* monoclinic HfO2 (space group P21/c), In on Hf's site next to In on Hf's site, charge -1, spin 1/2, about C1 symmetry, nucleus: O with 1 Hf at 2.12 Å and 2 In at 2.19 to 2.27 Å, with the most spin: r²SCAN on HSE06 geometries (remark: this charge is never the stable one) ¹⁷O nuclear quadrupole coupling e²Qq/h -12.5 MHz, integrated spin magnetization in the atom's Voronoi volume 0.748 electrons